Calculated properties

When Zn on Si's site next to interstitial Na in diamond cubic Si (space group Fd-3m) (charge 0, spin 1/2, about Cs symmetry, nucleus: Si with 4 Si at 2.35 to 2.36 Å, 6.05 Å from the atom with the most spin, mean of 2 alike) is calculated with PBEsol on HSE06 geometries (remark: probably depends on the cell's size; the isotropic part lacks core polarization), the ²⁹Si a<sub>iso</sub> is -5.50 MHz and the axial spin-dipolar term b of the ²⁹Si A-tensor (A∥ = a<sub>iso</sub> + 2b) is -3.28 MHz.
We ran PBEsol on HSE06 geometries on a S dopant on an O site adjacent to a Hf dopant on a Si site in low quartz (silica) (charge +1, spin 1/2, about C1 symmetry, nucleus: Si with 3 O at 1.60 Å and 1 S at 2.13 Å, 2.13 Å from the atom with the most spin) (remark: the isotropic part lacks core polarization) and found that its ²⁹Si a<sub>iso</sub> is 24.5 MHz and its axial spin-dipolar term b of the ²⁹Si A-tensor (A∥ = a<sub>iso</sub> + 2b) is 0.44 MHz.
When antisite Si on the N sublattice adjacent to an O dopant on a N site in beta-silicon nitride (charge -1, spin 1/2, on the N site with 3 Si at a mean 1.74 Å and the N site with 3 Si at a mean 1.74 Å, about C1 symmetry, nucleus: Si with 3 N at 1.75 to 1.78 Å, with the most spin) is calculated with HSE (remark: the isotropic part lacks core polarization), the ²⁹Si a<sub>iso</sub> is -1060 MHz and the axial spin-dipolar term b of the ²⁹Si A-tensor (A∥ = a<sub>iso</sub> + 2b) is -48.4 MHz.
We ran r2SCAN on HSE06 geometries on a Cr dopant on a Si site in 3C-silicon carbide (space group F-43m) (3C polytype, charge 0, spin 1, about Td symmetry, nucleus: Si with 4 C at 1.88 to 1.89 Å, 3.09 Å from the atom with the most spin, mean of 12 alike) (remark: the isotropic part lacks core polarization) and found that its ²⁹Si a<sub>iso</sub> is -16.4 MHz and its axial spin-dipolar term b of the ²⁹Si A-tensor (A∥ = a<sub>iso</sub> + 2b) is -1.10 MHz.